PET-OMat-S (machine-learned potential) predicts that Mo₃SiC₄ [P4̄3m, cubic] (remark: without LO-TO splitting) has a highest Γ-point phonon frequency of 690 cm^-1.

optB88-vdW gives PbZrO₃ (lead zirconium oxide) [Pm3̄m, cubic] (lattice fixed to that of PbTiO₃) a calculated band gap Eg of 2.53 eV.

r2SCAN gives PtCuAl4 [Cmmm] (at 3 GPa) a maximum first-shell bond length around platinum of 2.840 angstrom and a relative volume variation of -2.368 %.

PBEsol predicts that ordered CoGe₀.₅Si₀.₅ [P2₁, monoclinic] (ε_[001] = +2.4%, uniaxial) has a V/N of 11.3 A^3/atom.

EAM (force field) predicts that the Co-Pd-Ni compound Co₃Pd₃Ni₂ [Pmm2, orthorhombic] has a V/N of 12.7 A^3/atom.

SevenNet-l3i5+D3(BJ) (machine-learned potential) gives ordered In₀.₆₂₅Al₀.₃₇₅P₀.₅As₀.₅ [Cm, monoclinic] an elastic Debye temperature θD of 293.7 K.

PBEsol predicts that ordered Mg₀.₁₂₅Zn₀.₈₇₅O [Cm, monoclinic] (ε_[100] = +3%, uniaxial) has a conduction-band effective mass of 0.16 mₑ.

PBE predicts that SrCaZrFeO6 [F-43m] has a calculated band gap Eg of 0.00 eV.